Calculated properties

TASK predicts that Sc2O2S (scandium oxysulphide) in P-3m1 ((0001) in-plane biaxial strain of +1.5%) has a computed smallest direct gap of 3.876 eV.